Simulation summary

With r2SCAN, we obtain for tetragonal barium titanate (space group P4mm, no. 99) (tetragonal perovskite structure, in tension along [001], other stresses relaxed) (remark: in r2SCAN the structure is unstable, or nearly so, even before it's strained; the structure may change to another form before the highest stress) a volume strain ε_V in tension at ε = 42.5% of 23.1 %, a volume strain ε_V in tension at ε = 45% of 24.7 %, a volume strain ε_V in tension at ε = 47.5% of 26.4 %, a volume strain ε_V in tension at ε = 50% of 28.3 %, a volume strain ε_V in tension at ε = 52.5% of 31.1 % and a volume strain ε_V in tension at ε = 53.6% of 32.2 %.

With r2SCAN, we obtain for cubic ruthenium aluminide (space group Pm-3m, no. 221) (isotropic in-plane tensile strain, (110) orientation, out-of-plane lattice spacing optimized) (remark: run without spin, though a magnetic state lies lower at the highest stress; past the first instability in r2SCAN) a dilatation (V − V_0)/V_0 at ε_biaxial = 8% of 10.0 %, a dilatation (V − V_0)/V_0 at ε_biaxial = 10% of 12.1 %, a dilatation (V − V_0)/V_0 at ε_biaxial = 11.1% of 12.9 %, a dilatation (V − V_0)/V_0 at ε_biaxial = 12% of 13.4 %, a dilatation (V − V_0)/V_0 at ε_biaxial = 13% of 13.8 % and a dilatation (V − V_0)/V_0 at ε_biaxial = 14% of 13.8 %.

Calculations on hexagonal aluminum nitride (space group P63mc, no. 186) (B4 structure, stretched in the [2-1-10] direction, other stresses relaxed to a constant 2 GPa hydrostatic tension, stress and strain as increments from the hydrostatic state) with r2SCAN yield a volume strain ε_V in tension at ε = 15% of 4.9 %, a volume strain ε_V in tension at ε = 17.5% of 4.3 %, a volume strain ε_V in tension at ε = 18.2% of 3.7 % and a volume strain ε_V in tension at ε = 18.8% of 2.9 %.

Calculations on hexagonal tantalum nitride (space group P-6m2, no. 187) (WC prototype, tensile loading in the [0001] direction at fixed hydrostatic pressure P = 8 GPa, other stresses relaxed, stress and strain referenced to equilibrium at P) with r2SCAN (remark: past the first instability in r2SCAN) yield a volume strain ε_V in tension at ε = 32.5% of 26.1 %, a volume strain ε_V in tension at ε = 35% of 28.1 % and a volume strain ε_V in tension at ε = 37.5% of 29.5 %.

With r2SCAN, we obtain for InP (space group F-43m) (in tension along [111], other stresses relaxed) a volume strain ε_V in tension at ε = 1% of 0.5 %, a volume strain ε_V in tension at ε = 2.5% of 1.4 %, a volume strain ε_V in tension at ε = 5% of 2.8 %, a volume strain ε_V in tension at ε = 7.5% of 4.5 %, a volume strain ε_V in tension at ε = 10% of 6.3 % and a volume strain ε_V in tension at ε = 12.5% of 8.2 %.

Calculations on cubic copper (space group Fm-3m, no. 225) (under uniaxial tension along [210], all other stress components relaxed) with r2SCAN yield a volume strain ε_V in tension at ε = 1% of 0.2 %, a volume strain ε_V in tension at ε = 2.5% of 0.7 %, a volume strain ε_V in tension at ε = 5% of 1.3 %, a volume strain ε_V in tension at ε = 6.2% of 1.5 %, a volume strain ε_V in tension at ε = 7.5% of 1.7 % and a volume strain ε_V in tension at ε = 8.8% of 1.7 %.

Calculations on Fe (space group Im-3m) (in shear on (110) along [1-10], other stresses relaxed) with PBEsol yield a change in volume when sheared to 1.4% strain of 0.0 %, a change in volume when sheared to 3.5% strain of 0.0 %, a change in volume when sheared to 7% strain of 0.2 %, a change in volume when sheared to 10.5% strain of 0.4 %, a change in volume when sheared to 14% strain of 0.8 % and a change in volume when sheared to 17.5% strain of 1.1 %.

With PBEsol, we obtain for cubic nickel (space group Fm-3m, no. 225) (pure shear stress on the (111) plane in the [11-2] direction) a change in volume when sheared to 1.4% strain of 0.0 %, a change in volume when sheared to 3.5% strain of 0.0 %, a change in volume when sheared to 7% strain of 0.2 %, a change in volume when sheared to 10.5% strain of 0.3 %, a change in volume when sheared to 12.2% strain of 0.4 % and a change in volume when sheared to 14% strain of 0.5 %.